Within binary-encounter-Bethe (BEB) theory on G0W0 levels//ωB97X-D3(BJ), gaseous La(NH2)(NMe2)2 (name: amidobis(dimethylamido)lanthanum) (remark: not checked against measurements) is found to have a σ_ion (total, electron impact, 50 eV) of 26.6 Å², a σ_ion (total, electron impact, 70 eV) of 27.8 Å², a σ_ion (total, electron impact, 100 eV) of 26.8 Å², a σ_ion (total, electron impact, 200 eV) of 20.9 Å², a σ_ion (total, electron impact, 500 eV) of 12.1 Å² and a σ_ion (total, electron impact, 1000 eV) of 7.32 Å².
gaseous Ir(MeCp)(C2H4)2 (name: bis(ethylene)(methylcyclopentadienyl)iridium) was studied in binary-encounter-Bethe (BEB) theory on G0W0 levels//ωB97X-D3(BJ) (remark: not checked against measurements), where its σ_ion (total, electron impact, 50 eV) equals 34.2 Å², its σ_ion (total, electron impact, 70 eV) equals 35.5 Å², its σ_ion (total, electron impact, 100 eV) equals 34.1 Å², its σ_ion (total, electron impact, 200 eV) equals 26.6 Å², its σ_ion (total, electron impact, 500 eV) equals 15.5 Å² and its σ_ion (total, electron impact, 1000 eV) equals 9.33 Å².
Within binary-encounter-Bethe (BEB) theory on G0W0 levels//ωB97X-D3(BJ), gaseous HfMe (name: methylhafnium) (remark: not checked against measurements) is found to have a σ_ion (total, electron impact, 50 eV) of 10.8 Å², a σ_ion (total, electron impact, 70 eV) of 10.5 Å², a σ_ion (total, electron impact, 100 eV) of 9.64 Å², a σ_ion (total, electron impact, 200 eV) of 7.12 Å², a σ_ion (total, electron impact, 500 eV) of 3.99 Å² and a σ_ion (total, electron impact, 1000 eV) of 2.37 Å².
gaseous Mo(C4H6)(CO)3 (name: (butadiene)tricarbonylmolybdenum) was studied in binary-encounter-Bethe (BEB) theory on G0W0 levels//ωB97X-D3(BJ) (remark: not checked against measurements), where its σ_ion (total, electron impact, 50 eV) equals 24.3 Å², its σ_ion (total, electron impact, 70 eV) equals 25.9 Å², its σ_ion (total, electron impact, 100 eV) equals 25.5 Å², its σ_ion (total, electron impact, 200 eV) equals 20.7 Å², its σ_ion (total, electron impact, 500 eV) equals 12.4 Å² and its σ_ion (total, electron impact, 1000 eV) equals 7.56 Å².
gaseous AlMe(NiPr2) (name: (diisopropylamido)(methyl)aluminium) was studied in binary-encounter-Bethe (BEB) theory on G0W0 levels//ωB97X-D3(BJ) (remark: not checked against measurements), where its σ_ion (total, electron impact, 50 eV) equals 26.2 Å², its σ_ion (total, electron impact, 70 eV) equals 27.2 Å², its σ_ion (total, electron impact, 100 eV) equals 26.1 Å², its σ_ion (total, electron impact, 200 eV) equals 20.2 Å², its σ_ion (total, electron impact, 500 eV) equals 11.7 Å² and its σ_ion (total, electron impact, 1000 eV) equals 7.01 Å².
Within binary-encounter-Bethe (BEB) theory on G0W0 levels//ωB97X-D3(BJ), gaseous Sn(NMe2)4 (name: tetrakis(dimethylamido)tin (TDMASn)) (remark: not checked against measurements) is found to have a σ_ion (total, electron impact, 50 eV) of 37.2 Å², a σ_ion (total, electron impact, 70 eV) of 39.1 Å², a σ_ion (total, electron impact, 100 eV) of 37.8 Å², a σ_ion (total, electron impact, 200 eV) of 29.7 Å², a σ_ion (total, electron impact, 500 eV) of 17.3 Å² and a σ_ion (total, electron impact, 1000 eV) of 10.4 Å².
gaseous Ir(Me-amd)(C2H4)2 (name: (N,N'-dimethylacetamidinato)bis(ethylene)iridium) was studied in binary-encounter-Bethe (BEB) theory on G0W0 levels//ωB97X-D3(BJ) (remark: not checked against measurements), where its σ_ion (total, electron impact, 50 eV) equals 35.7 Å², its σ_ion (total, electron impact, 70 eV) equals 37.1 Å², its σ_ion (total, electron impact, 100 eV) equals 35.8 Å², its σ_ion (total, electron impact, 200 eV) equals 28.1 Å², its σ_ion (total, electron impact, 500 eV) equals 16.4 Å² and its σ_ion (total, electron impact, 1000 eV) equals 9.89 Å².
gaseous Y(NH2)2 (name: diamidoyttrium) was studied in binary-encounter-Bethe (BEB) theory on G0W0 levels//ωB97X-D3(BJ) (remark: not checked against measurements), where its σ_ion (total, electron impact, 50 eV) equals 11.8 Å², its σ_ion (total, electron impact, 70 eV) equals 11.9 Å², its σ_ion (total, electron impact, 100 eV) equals 11.3 Å², its σ_ion (total, electron impact, 200 eV) equals 8.71 Å², its σ_ion (total, electron impact, 500 eV) equals 5.03 Å² and its σ_ion (total, electron impact, 1000 eV) equals 3.03 Å².
Within binary-encounter-Bethe (BEB) theory on G0W0 levels//ωB97X-D3(BJ), gaseous TiF(OH) (name: fluoro(hydroxo)titanium) (remark: not checked against measurements) is found to have a σ_ion (total, electron impact, 50 eV) of 6.60 Å², a σ_ion (total, electron impact, 70 eV) of 7.27 Å², a σ_ion (total, electron impact, 100 eV) of 7.43 Å², a σ_ion (total, electron impact, 200 eV) of 6.41 Å², a σ_ion (total, electron impact, 500 eV) of 4.06 Å² and a σ_ion (total, electron impact, 1000 eV) of 2.54 Å².